r2SCAN with HSE06 band edges predicts that a Te dopant on a Sb site (Te_Sb) in half-Heusler PtDySb (remark: 4f levels left out) has a (+1/0) CTL above the VBM of 0.77 eV and a (+1/0) CTL below the CBM of 0.00 eV.

HSE06 hybrid DFT predicts that a Ga–C defect pair (Ga_Si–C_Si) in α-quartz SiO2 (P3221, trigonal) has a (0/-1) CTL above the VBM of 2.11 eV and a (0/-1) CTL below the CBM of 5.67 eV.